{"compound": "FeCoF4", "space_group": "Cmmm", "method": "revPBE", "formation enthalpy [eV per atom]": -1.89}